monoclinic La5Ag4 (C2/m, #12) was studied in HSE03, where its calculated VBM–CBM gap equals 0.00 eV. The (100) surface of TaIr (Pmma) (13.7 Å film) was studied in r2SCAN+SOC, where its WF equals 4.44 eV. A (100)-oriented slab of Co2PtSi2 (roughly 13 angstroms thick, using the ordered phase's crystallographic axes, outermost cobalt atoms replaced by ruthenium) was studied in HISS, where its WF equals 4.56 eV. orthorhombic GaAlBAs3 (Imm2, #44) was studied in SCAN (remark: doubtful: it includes the strain energy of another functional's geometry), where its ΔHf equals -0.18 eV/atom. orthorhombic iridium diboride(100) (Pmmn, #59) (film 6.3 angstroms in thickness) was studied in PET-OMat-S (machine-learned potential), where its surface energy γ equals 1.62 J m-2. hexagonal barium bromide(10-10) (P-62m, #189) (film 21.9 angstroms in thickness) was studied in vdW-DF-cx, where its conduction band minimum below the vacuum level equals 2.44 eV. Within r2SCAN+D3(BJ)-ATM, a bismuth-on-tin substitution in monoclinic Al2SnWO8 (Cm, #8) (1/4 substitution) is found to have a cell spin magnetic moment of 1 Bohr magnetons and a maximum site-projected spin moment of 0.197 Bohr magnetons. Within r²SCAN, orthorhombic NpPt(010) (Cmcm, #63) (film 10.3 angstroms in thickness) (remark: doubtful: the cells may be in different spin or electronic states, so their differences needn't come from the stated change) is found to have a WF of 3.03 eV.